First-principles data

| crystal | system | method | remark | result |
|---|---|---|---|---|
| amorphous In-Ga-Zn oxide (In:Ga:Zn = 1:4:1) | In atom (bonded to 6 O; 3.50 Å from the defect) at an O vacancy (charge +2; the missing O was bonded to 1 In and 2 Ga; nearest metals Ga at 2.1 Å, In at 2.1 Å, Ga at 2.6 Å, Ga at 3.0 Å and In at 3.5 Å) | LAK on r²SCAN geometries | such values missed their lab check, which had only other elements; a learned potential made the glass | quadrupole coupling constant C_Q of ¹¹⁵In 174 MHz |
| hafnium oxide (HfO2) | Hf knock-on, P2₁/c baddeleyite, a < b < c, β = 99°, CN = 7 (O), 192-atom box at 0 K, primary knock-on aimed ~3° off [001], 31° from any bond direction, straight-line track 1.1 Å from the O atom lying 1.8 Å ahead | r²SCAN molecular dynamics | not checked against measurements | stored energy of the relaxed damage for a recoil energy of 39.1 eV 9.94 eV; stored energy of the relaxed damage for a recoil energy of 42.8 eV 11.50 eV |
| silicon nitride (Si3N4) | N knock-on, β-Si3N4, 3-fold-axis site, 3-coordinated (Si), 182 atoms at 0 K, PKA along hexagonal [-0.96 1 -0.04 0.97], 15° from the nearest bonded-neighbour direction, 0.5 Å impact parameter on the Si atom 1.7 Å ahead, single MD trajectory, E_R = 42.8 eV | r²SCAN molecular dynamics | - | PE at 2.32 fs, referenced to the perfect lattice 10.23 eV; PE at 3.77 fs, referenced to the perfect lattice 25.83 eV; PE at 5.58 fs, referenced to the perfect lattice 16.09 eV; PE at 7.89 fs, referenced to the perfect lattice 7.81 eV; PE at 12.16 fs, referenced to the perfect lattice 12.71 eV; PE at 17.73 fs, referenced to the perfect lattice 16.81 eV |
| zircon-type hafnium silicate | nickel on the hafnium site (Ni_Hf), total magnetic moment 3 μB for q = -1 and 2 μB for q = -2 | DD-r²SCAN + one-dimensional multiphonon theory with HSE06 coupling | a real capture probably passes through an excited state; from an extrapolated curve; other routes probably dominate; such values missed their lab check badly, and real capture can be far faster | hole capture cross-section σ_p at 300 K via direct multiphonon emission, defect charge q = -2 before capture 1.3e-21 cm² |